Computed values

r²SCAN gives Mg2GaGe [Amm2] a product of resistivity and electron mean free path along the least favourable axis of 31.0 ×10⁻¹⁶ Ω m².

r²SCAN predicts that CaEr2S4 [Pnma] has an Er 5d orbital occupancy per atom of 1.8, a S 3p orbital occupancy per atom of 4.9 and an occupied S 3p band center relative to the valence band maximum of -1.96 eV.